β-Si₃N₄(0001) slab terminated by 6.0 NH₂ and 6.0 NH per square nanometer of surface, N atom (in Cl4H5HfN3Ta; bonded to H, Ta and Hf) of the adsorbed product of the step Hf-N-H* + TaCl5 → Hf-N-TaCl4* + HCl (earlier: HfCl4 binds at N-H and loses Cl as HCl, then NH3 replaces the grafted group's Cl with NH2, releasing HCl (three times)), coverage 0.67 × 10¹⁴ cm⁻² | r2SCAN ΔSCF on r2SCAN+rVV10 geometries (remark: its lab check passed, but had no case like this; the product may have lower forms) | binding energy Eb of the nitrogen 1s level with respect to the vacuum level of the surface without adsorbates (calibrated to one measured line): 399.94 eV | ΔBE(N 1s) vs. the substrate peak: -0.48 eV | initial-state N 1s chemical shift referenced to the substrate signal: -0.14 eV | N 1s final-state shift vs. the substrate line: -0.34 eV